DFT results

Formula  System  Theory  Remark  Energy relative to 0.875 rock-salt BaO + 0.125 rock-salt MgO [meV per formula unit]
rock-salt BaO supercell with 2 of its 16 Ba atoms replaced by Mg  one quasi-random realization, no residual stress  DFT-PBEsol  not checked against measurements  174.4